First-principles data

Compound & Symmetry & Case & Method & Result \\
\hline
trigonal ZrSn$_2$S$_6$ & P$\bar{3}$1m & ordered P$\bar{3}$1m structure with 33% unlike-atom pairs & r2SCAN+D3(BJ) & volume 23.0 Å³ per atom \\
trigonal ordered In$_{0.125}$Ga$_{0.875}$Te$_{0.375}$Se$_{0.625}$ & P3m1 & - & PET-OMat-S+D3(BJ) (machine-learned potential) & shear modulus (Hill average) 16.62 GPa; Young's modulus (Hill average) 41.73 GPa; elastic constant C11 74.58 GPa; elastic constant C12 21.26 GPa; elastic constant C13 11.01 GPa; elastic constant C33 37.48 GPa \\